Calculated properties

Compound, Space group, System, Theory, Remark, Result
Ir7Zn, No. 225, "neutral Zn antisite on the Ir site (Zn_Ir) (next to 12 Ir), 32-atom simulation cell", r2SCAN+SOC, -, D(E) averaged from about 0.4 eV below to about 0.4 eV above EF 0.788 states/eV per atom
CuCN2, No. 63, -, r2SCAN+D3(BJ), doubtful, D(E) averaged from about 0.4 eV below to about 0.4 eV above EF 0.307 states/eV per atom
NbTi2Si3C6, No. 156, "neutral Nb vacancy defect (Vac_Nb), 48-atom simulation cell", PBEsol, -, D(E) averaged from about 0.4 eV below to about 0.4 eV above EF 0.169 states/eV per atom
AgIn2Ga9, No. 123, "neutral Ga vacancy defect (Vac_Ga) (site 2 of 4), 24-atom simulation cell", r2SCAN+D3(BJ)-ATM, -, D(E) averaged from about 0.4 eV below to about 0.4 eV above EF 0.371 states/eV per atom
YRu2GeP, No. 107, "neutral Y vacancy defect (Vac_Y), 25-atom simulation cell", MGGAC, -, D(E) averaged from about 0.4 eV below to about 0.4 eV above EF 0.412 states/eV per atom
D022 NbAl3, I4/mmm, "As substituting for Nb, 20% As", r2SCAN+rVV10, -, D(E) averaged from about 0.4 eV below to about 0.4 eV above EF 0.224 states/eV per atom
ordered PtSe1.2Te0.8, No. 2, "neutral Pt antisite on the Te site (Pt_Te) (site 1 of 2), 30-atom simulation cell", LDA, -, D(E) averaged from about 0.4 eV below to about 0.4 eV above EF 0.296 states/eV per atom
ZrTiTe4, P2/m, "V substituting for Zr, 1 in 4", r2SCAN, -, D(E) averaged from about 0.4 eV below to about 0.4 eV above EF 0.376 states/eV per atom; degree of spin polarisation around EF 29.09 %; total magnetization of the cell 2.287 Bohr magnetons; highest spin magnetic moment among all atomic sites 2.125 Bohr magnetons
Mg3Ir2PtIn3, No. 189, "neutral Pt antisite on the Ir site (Pt_Ir), 27-atom simulation cell", HSE06, -, D(E) averaged from about 0.4 eV below to about 0.4 eV above EF 0.336 states/eV per atom
B1 CdO, -, "substitutional N on the O site (N_O), 1 in every 16 substituted", r2SCAN, -, D(E) averaged from about 0.4 eV below to about 0.4 eV above EF 0.283 states/eV per atom
Ti4N3, Cmmm, "Mo substituting for Ti (5-fold site), 1 in 16", HSE06, -, D(E) averaged from about 0.4 eV below to about 0.4 eV above EF 0.356 states/eV per atom
Ti3Pd5, No. 123, "substitutional Ir on the Ti site (Ir_Ti) (next to 9 Pd and 5 Ti), 1 in every 12 substituted", TPSS, -, D(E) averaged from about 0.4 eV below to about 0.4 eV above EF 0.690 states/eV per atom
Co3Pd2, No. 156, "substitutional Fe on the Co site (Fe_Co) (site 6 of 6), doped with 16.7% iron", optB86b-vdW, -, D(E) averaged from about 0.4 eV below to about 0.4 eV above EF 0.961 states/eV per atom; degree of spin polarisation around EF -54.71 %; total magnetization of the cell 12.57 Bohr magnetons; highest spin magnetic moment among all atomic sites 2.805 Bohr magnetons
tetragonal Pt3Al, No. 127, "substitutional Li on the Al site (Li_Al), 1 in every 8 substituted", PBEsol, -, D(E) averaged from about 0.4 eV below to about 0.4 eV above EF 0.587 states/eV per atom
MgY4Ga3, No. 123, "neutral Ga vacancy defect (Vac_Ga) (site 2 of 3), 32-atom simulation cell", LDA, -, D(E) averaged from about 0.4 eV below to about 0.4 eV above EF 0.727 states/eV per atom
Ti5Nb3C4, No. 8, -, SOGGA, -, D(E) averaged from about 0.4 eV below to about 0.4 eV above EF 0.673 states/eV per atom